CH₃C(a) → CH₂C(a) + H(a) on the Ru(0001) facet; RPBE//rev-vdW-DF2 (remark: not checked against measurements); reaction energy with each species adsorbed separately 0.08 eV
(111) surface of iridium with 25% of its fcc hollows occupied by oxygen in a 2×2 superstructure, C atom (bonded to 3 H and N; C-N 1.38 Å) of intact adsorbed SiMe3(NMe2), coverage 0.98 per nm²; r2SCAN on r2SCAN+rVV10 geometries (remark: at best metastable, as a reacted form is lower); ground-state Bader charge of C 0.50 e; final-state Bader charge of C, including the core-hole charge -0.69 e; increase in the adsorbate's Bader electron population with the core hole (an overestimate of the charge transfer) 0.62
the gas-phase dissociative electron attachment e⁻ + AsH(NHMe)2 → AsH(NHMe)⁻ + NHMe; ωB97M-V//ωB97X-D3(BJ) (remark: not checked against measurements); thermochemical reaction threshold ΔE(0 K) 1.73 eV
the transition state in the aqueous cleavage of the In-N bond of InCl2(H2O)-NH2 (a cluster model of InN) by acid hydrolysis with H3O⁺, 3 further explicit waters, etchant at 1 mol/L, hydrolysis; at this point: In-N breaks and H transfer; B3LYP-D4/C-PCM; In–N distance to the leaving group 3.012 angstrom; absolute value of the imaginary frequency 155 cm^-1
bare Mo(110) surface, reaction Mo(NtBu)2(NMe2)2 → Mo(NtBu)2(NMe2)* + NMe2* (Mo(NtBu)2(NMe2)2 = bis(tert-butylimido)bis(dimethylamido)molybdenum) at a full inhibitor layer of butanethiol (bound by BuSH → C4H9S* + ½ H2; 5.9 per nm²), 1.54 nm² cell; rev-vdW-DF2//r2SCAN+rVV10 (remark: not checked against measurements; a surface atom is drawn up, over an unknown barrier; its electronic state is in doubt; the top may be a constrained point on the way into the layer); apparent barrier (transition state vs. separated reactants) 7.41 eV; TS energy on the inhibited surface relative to that on the uninhibited surface, each at its best site 11.43 eV
HCHO adsorbed on hydroxylated monoclinic ZrO2(-111), with 4.5 bridging OH per nm², coverage 0.75 per nm², intact; HSE06-D3//r2SCAN+rVV10 (remark: not checked against measurements; a bond of the surface opens); E_ads (negative for stable adsorption) -1.59 eV
Y-doped wurtzite Al₀.₆₇Sc₀.₃₃N with Y on 8.33% of cation sites, (0001) film at +3% biaxial strain, one quasi-random Al28Sc16Y4N48 cell; r2SCAN+rVV10; CN_eff(N) 3.8; d_mean(N), bond length 1.997 angstrom
clean NiAl(110), surface Ni atom (bonded to 6 Al and 4 Ni, and to C of the adsorbate; level with the adsorbate-free surface's top heavy atom; Ni-Al 2.50 to 2.55 Å, Ni-Ni 2.81 to 2.91 Å, Ni-adsorbate C 1.75 Å) beside reacted W(CO)6 (split into C5O5W (on Al and Ni) and CO (on Ni)), coverage 1.08 per nm²; PBEsol ΔSCF on r2SCAN+rVV10 geometries (remark: its lab check passed, but had no case like this; other products may be lower); Ni 2p3/2 XPS peak position on a Fermi-referenced binding-energy scale calibrated with one measured line 853.65 eV; ΔBE(Ni 2p3/2) vs. the substrate peak 0.78 eV
Ge-O bond breaking by HF(aq) plus H₃O⁺(aq) in GeO₂ modeled as a GeCl₂(OH)-OGeH₃ cluster, 3 further explicit waters, etchant at 1 mol/L, its parts already together, associative path; ωB97M-V/C-PCM//B3LYP-D4 (remark: this method missed its lab check); ΔG‡ at 25 °C (maximum rise in G from the reactants or any prior minimum) 61.6 kJ mol⁻¹; log10 k (Eyring, per bond, k in s⁻¹, 25 °C, 1 M preassociated etchant) 2.0
wz-GaN:Zn,Nb with 16.7% Zn and 8.33% Nb as percentages of all cation sites, stress-free, one quasi-random Ga36Zn8Nb4N48 cell, uniform polarization reversal through the layered hexagonal structure; HSE06 on r2SCAN+rVV10 geometries; calculated band gap (at the transition state) 1.93 eV
amorphous 2:1:1 indium-gallium-zinc oxide, In atom (bonded to 6 O; to 5 O without the defect; 2.57 Å from the defect) at interstitial H (charge +1; as a hydroxyl; nearest metals Zn at 2.4 Å, In at 2.6 Å, Zn at 2.6 Å, Ga at 2.7 Å and In at 2.8 Å); LAK on r2SCAN geometries (remark: such values missed their lab check, which had only other elements; a learned potential made the glass; includes a lasting rearrangement of the glass; the sign means little, as η is near 1); C_Q(¹¹⁵In) 148 MHz
SiC in P6₃mc, one Tl atom in place of Si at a (4,4) stacking fault (quadruple Shockley type) on the (0001) plane, 4H polytype, Zhdanov numbers counted towards the Si face, charge -1; r2SCAN (VASP); net atomic charge of Tl from Bader analysis, site nearest the fault plane 0.8 e; minimum Tl–C separation for the site nearest the fault plane 2.163 angstrom; off-site shift Δr(Tl) at the site closest to the fault 0.00 angstrom; thallium Bader net charge away from the fault (bulk-like site) 0.8 e; minimum Tl–C distance far from the fault plane 2.163 angstrom; off-center displacement of Tl far from the fault 0.01 angstrom
CaTiO₃ in the perovskite structure with 1 Nb and 1 N substituting for Ti and O, respectively, per 8 f.u., lowest arrangement found, stress-free, space group P1, pseudocubic axes a ≤ b ≤ c; PBEsol on r2SCAN+rVV10 geometries (remark: not checked against measurements); average Born effective charge of Nb along the a axis 6.98 e; bb component of the Born effective charge tensor averaged over Nb sites 7.05 e; avg. Nb Born effective charge (BEC, cc component) 7.68 e; average Born effective charge of O along the a axis -3.14 e; bb component of the Born effective charge tensor averaged over O sites -3.13 e; avg. O Born effective charge (BEC, cc component) -2.97 e
α-Al₂O₃ (0001), clean surface, reaction AlCl3(PMe3)* + PMe3(g) → AlCl3(PMe3)2* at a top Al atom (originally bonded to 3 O), 1.37 nm² cell; r2SCAN+rVV10 (remark: not checked against measurements; a state may be metastable); reaction energy ΔE for taking up the ligand -0.28 eV
adsorbed N(CH₃)₃ on Rh(111) with preadsorbed AlCl at 9.9 per nm², 1.01 nm² cell; r2SCAN+rVV10//rev-vdW-DF2 (remark: the same calculation in rev-vdW-DF2 missed its lab check on clean surfaces; the slab's lower magnetic state isn't used); adsorption energy (negative values indicate binding) -0.40 eV
the aqueous cleavage of the Ge-Si bond of Ge(SiH3)(OH)2-SiH3 (a cluster model of SiGe) by water (helped by NH3), 3 further explicit waters, etchant at 1 mol/L, associative path; PBE0-D3(BJ)/SMD//B3LYP-D4 (remark: this method missed its lab check; in ωB97M-V/SMD it lies below a neighboring minimum, so is no barrier from that side); ΔG‡(TS1) vs. separated reactants (Ge–O formation + H transfer, 25 °C) 46.0 kJ mol⁻¹
a-In-Ga-O (cation ratio In:Ga = 1:5), In atom (with a share of the trapped electrons; neighbours O at 2.10, 2.10, 2.37 and 2.57 Å; nearest metal In at 2.84 Å; 3.3 Å from the defect) at interstitial H (charge -1; as a hydroxyl; nearest metals Ga at 2.6 Å, Ga at 2.6 Å, In at 2.8 Å, Ga at 3.1 Å and Ga at 3.1 Å); LAK on r2SCAN geometries (remark: such values missed their lab check, which had only other elements; a learned potential made the glass; metals trap two of the electrons, and in HSE06 such forms are almost never as stable as charge +1; the sign means little, as η is near 1); C_Q(¹¹⁵In) 340 MHz; EFG asymmetry parameter η 0.91
electron-induced ion-pair dissociation of gaseous RhBr(CO)₃ into CO⁺ and RhBr(CO)₂⁻; PBE0-D3(BJ)//ωB97X-D3(BJ) (remark: not checked against measurements); thermochemical reaction threshold ΔE(0 K) 13.11 eV
bare W(110), reaction Mo(CO)6 → Mo(CO)5* + CO* at a full inhibitor layer of N,N-dimethylaniline (bound by PhNMe2 → C8H10N* + ½ H2; 2.0 per nm²), less one molecule per cell,, 1.48 nm² cell, gas at 10 Pa; transition-state theory on optB88-vdW//r2SCAN+rVV10 (remark: not checked against measurements; from a constrained structure, not a true saddle; other bonds change too; with estimated vibrations); log10 of the first-order rate constant for reaction of the adsorbed species, in s⁻¹, at 250 °C 12.9
a-InGaZnO₄ model prepared by cooling at 270 K/ps, O atom (bonded to 2 Ga and 1 Zn at 1.86 to 2.10 Å), defect-free, quenched sample 8; LAK on r2SCAN geometries (remark: such values missed their lab check; a learned potential made the glass; the sign means little, as η is near 1); ¹⁷O QCC (C_Q) 2.47 MHz
clean AlN(101̄0), Al atom (bonded to 2 C and Cl, and to N of the surface) of intact adsorbed AlMe2Cl, coverage 1.08 per nm²; r2SCAN ΔSCF on r2SCAN+rVV10 geometries (remark: its lab check passed, but had no case like this; its calibration, in a metal, may not carry over; at best metastable, as a reacted form is lower); Al 2p3/2 core ionization energy (relative to the vacuum level of the surface with no adsorbate, calibrated using one experimental peak) 79.53 eV
SrTiO₃ (perovskite, 8 f.u.) with 1 Bi-for-Sr and 1 Li-for-Sr substitutions, lowest arrangement found, stress-free, space group P4mm, pseudocubic axes a ≤ b ≤ c; PBEsol on r2SCAN+rVV10 geometries (remark: not checked against measurements); average Born effective charge of O along the a axis -3.11 e; bb component of the Born effective charge tensor averaged over O sites -3.11 e; avg. O Born effective charge (BEC, cc component) -2.76 e
porous carbon-doped oxide (SiCOH) with a methyl-to-silicon ratio of 2:3 (Si₂₇C₁₈O₄₅H₅₄ supercell), one H2 molecule, at one cell's lowest site, centred 3.04 Å from the nearest atom of the undisturbed glass, closest contact H to O 2.78 Å; r2SCAN on r2SCAN+rVV10 geometries (remark: not checked against measurements; the glass is a bond-switching model); E_sol (vs. free gas, < 0 if bound) -0.04 eV
Si(OH)₂⁺ + OH⁻ channel in the electron-impact ion-pair dissociation of gas-phase Si(OH)₃; ωB97M-V//ωB97X-D3(BJ) (remark: not checked against measurements); thermochemical reaction threshold ΔE(0 K) 10.63 eV
the aqueous cleavage of the Si-O bond of Si(OH)3-OGe(OH)3 (a cluster model of SiGe's oxide) by H3PO4, 3 further explicit waters, etchant at 1 mol/L, associative path; ωB97M-V/SMD//B3LYP-D4 (remark: this method missed its lab check); reactant-complex free energy at 25 °C, referenced to the free reactants 16.5 kJ mol⁻¹; Gibbs free energy of the first transition state (Si-O bond formation) relative to the separated reactants at 25 °C 61.6 kJ mol⁻¹; free energy ΔG of the reaction intermediate referenced to infinitely separated reactants (adduct, 25 °C) 46.5 kJ mol⁻¹; ΔG‡ of the second TS (Si–O scission with H transfer, 25 °C) measured from the separated reactants 59.0 kJ mol⁻¹; Gibbs free energy of the product complex relative to the separated reactants at 25 °C 18.8 kJ mol⁻¹
wz-ZnO:Li,Al with 4.17% Li and 4.17% Al as percentages of all cation sites, stress-free, one quasi-random Zn44Li2Al2O48 cell; r2SCAN+rVV10 (remark: not checked against measurements); c-axis longitudinal speed of sound under open-circuit conditions 6.51 km s⁻¹
V_Cu on the Al–Cu-terminated C2/m CuAl(201̄) surface, top atoms shifted to the lowest form found in the cut's own cell, cell with β = 125°; RPBE (remark: not checked against measurements; this form of the face wouldn't be stable in equilibrium); E_f,eff (300 °C, stoichiometric bulk reference) 0.10 eV
polar orthorhombic (space group No. 29) HfO₂ co-substituted with La (12.5% of cation sites) and Ge (6.25% of cation sites) plus compensating O-site vacancies (3.12% of O sites), stress-free, one quasi-random Hf26La4Ge2O62 cell; r2SCAN+rVV10 (remark: the polar phase is strongly distorted; the cell is held, and may deform if free); mean Born effective charge on La atoms 4.28 e; mean Born effective charge on Hf atoms 5.17 e; mean Born effective charge on Ge atoms 4.08 e; mean Born effective charge on O atoms -2.57 e
OH overlayer on δ-Ni₂Si(100) with Ni termination (Miller indices for b < a < c), 1.05 nm² cell; r2SCAN+rVV10//rev-vdW-DF2 (remark: not checked against measurements); ΔE_f per adsorbate at 1.0 nm^-2 vs. H₂O(g) and H₂(g), mean -0.80 eV; ΔE_f per adsorbate at 3.8 nm^-2 vs. H₂O(g) and H₂(g), mean -0.83 eV; ΔE_f per adsorbate at 5.7 nm^-2 vs. H₂O(g) and H₂(g), mean -0.70 eV
tBuNH2 adsorbed on bare RuAl(110), coverage 1.00 per nm², intact; vdW-DF2 (remark: the same calculation in r2SCAN+rVV10 missed its lab check); E_ads (negative for stable adsorption) -0.95 eV
amorphous 1:1:2 indium-gallium-zinc oxide, O vacancy (charge +1; the missing O was bonded to 2 In and 1 Ga; nearest metals In at 2.1 Å, Ga at 2.5 Å, In at 2.6 Å, Zn at 3.1 Å and In at 4.0 Å); LAK on r2SCAN geometries (remark: not checked against measurements; a learned potential made the glass; this form is never the stable one in HSE06); In, Ga and H hyperfine-induced ESR width (SD of the full spectrum about its centre) 501.8 mT; rms width of the whole ESR spectrum from In, Ga and H hyperfine coupling with the dominant nucleus omitted 13.1 mT; spin participation number divided by the number of atoms in the cell (N ≈ 160) 0.038
initially bare rutile SnO2(110), after adsorbing 0.8 HCl per nm², 1.29 nm² cell; r2SCAN+rVV10 (remark: sensitive to the slab's thickness); valence band edge of the top half of the slab, referenced to the vacuum level -7.85 eV; conduction band minimum of the slab's upper half relative to vacuum -6.38 eV